Computed values

Q: What does r²SCAN give for K2NaLiS2 (space group Ibam)?
A: The ΔE_f is -1.34 eV per atom.

Q: What does r²SCAN+rVV10 give for C12H9ClFNO3 (space group P-1)?
A: The ΔE_f is -0.36 eV per atom.

Q: What does r²SCAN+U give for Na2U2O5F2 (space group I4/mmm)?
A: The ΔE_f is -3.23 eV per atom.

Task: estimate the r²SCAN result for TiO2 (space group P3121).
Answer: ΔE_f -3.19 eV per atom
In experiments on TiO2 (phase not stated), the formation enthalpy is -912 kJ/mol (rhombic form).

Task: estimate the r²SCAN result for La2Pd4GaGe3 (space group P-4m2).
Answer: ΔE_f -0.90 eV per atom

Task: estimate the r²SCAN+rVV10 result for Rb2NiFeS4 (space group Fddd).
Answer: ΔE_f -0.91 eV per atom

Q: What does r²SCAN give for Zr8NiCu3 (space group P4/mmm)?
A: The ΔE_f is -0.16 eV per atom.

Task: estimate the r²SCAN+rVV10 result for Sr8Sb5I (space group I-4).
Answer: ΔE_f -1.38 eV per atom

Q: What does r²SCAN give for Y8CN3S3 (space group R-3m)?
A: The ΔE_f is -1.79 eV per atom.

Task: estimate the r²SCAN result for Ca2Pt3Sn5 (space group Cmc21).
Answer: ΔE_f -0.77 eV per atom

Q: What does r²SCAN give for CuCoS4 (space group P21/c)?
A: The ΔE_f is -0.31 eV per atom.

Task: estimate the r²SCAN+U result for Ra2PuO2(PO4)2 (space group C2/m).
Answer: ΔE_f -3.00 eV per atom

Q: What does r²SCAN+rVV10 give for Ba3CuAg (space group C2/m)?
A: The ΔE_f is -0.07 eV per atom.

Task: estimate the r²SCAN+rVV10 result for C12H24Al2F12N24Zn3 (space group R-3).
Answer: ΔE_f -0.81 eV per atom

Task: estimate the r²SCAN+U result for CoIrO4 (space group Cmmm).
Answer: ΔE_f -1.04 eV per atom

Task: estimate the r²SCAN result for Y2Ru3Zn (space group R-3m).
Answer: ΔE_f -0.35 eV per atom